When a surface O atom (bonded to H and Hf, and to Zr of the adsorbate; 1.5 Å below the adsorbate-free surface's top heavy atom) beside the adsorbed product of the step O-H* + ZrCl4 → O-ZrCl3* + HCl on non-crystalline HfO2 carrying 6.7 OH per nm² of surface (at a coverage of 0.84/nm²) is calculated with PBEsol ΔSCF on r2SCAN+rVV10 geometries (remark: its lab check passed, but had no case like this; one small patch, and a learned potential made the glass; the product may have lower forms), the binding energy E_b of the oxygen 1s level with respect to the vacuum level of the surface without adsorbates (calibrated to one measured line) is 536.47 eV and the ΔE_B(O 1s) relative to the substrate line is 1.96 eV.